Simulation summary

Crystal & Space group & Functional & Result \\
\hline
TaRu$_{3}$ & Pm$\bar{3}$m & PBEsol & ρ$_{calc}$ 14.03 g cm⁻³; mean nearest-neighbour distance 2.726 angstrom; lattice parameter a 3.855 angstrom; ⟨d$_{NN}$⟩ (Ru site, 12-fold coordination) 2.726 angstrom \\
InGaBP$_{3}$ & Imm2 & HSE06 & calculated min. direct gap 1.198 eV \\